Computed values

a-InGaZnO4 (low density, 5.24 g/cc), O atom (bonded to 2 In and 1 Zn at 1.92 to 2.09 Å), non-defective cell, melt-quench realization 2
functional: LAK on r2SCAN geometries
remark: such values missed their lab check; a learned potential made the glass
¹⁷O C_Q: 4.90 MHz